Computed values

transition-state theory on optB88-vdW//r²SCAN+rVV10 run on amorphous SiO2 with 4.1 OH per nm², reaction O-H* + Ru(cymene)(chd) → O-Ru(chd)(cymene·H)* (Ru(cymene)(chd) = (1,3-cyclohexadiene)(p-cymene)ruthenium) at a full inhibitor layer of acetic acid (bound by AcOH + OH* → C2H3O2* + H2O; 3.4 per nm²), 1.45 nm² cell, gas at 10 Pa (remark: not checked against measurements; an unconfirmed saddle; one patch of a glass that a learned potential made; the product can fall back, so it assumes a further step that takes 1 s; the slab has a lower form; with estimated vibrations) finished: log10 of the net rate per site in s⁻¹ at 150 °C, ignoring competing reactions = -27.2, log10 of the net rate per site in s⁻¹ at 250 °C, ignoring competing reactions = -25.1, log10 of the net rate per site in s⁻¹ at 350 °C, ignoring competing reactions = -23.7
r²SCAN run on low-density a-InGaZnO4 (ρ = 5.24 g/cm³), O atom (bonded to 2 Ga and 1 Zn; 3.12 Å from the defect) at an O vacancy holding two H (charge +2; as one H on metal and a hydroxyl; the missing O was bonded to 2 In and 1 Ga; nearest metals Ga at 1.8 Å, In at 2.3 Å, In at 2.4 Å, Ga at 3.2 Å and In at 3.4 Å) (remark: such values missed their lab check; a learned potential made the glass) finished: C_Q (e²qQ/h) of ¹⁷O = -4.74 MHz, EFG asymmetry parameter η = 0.88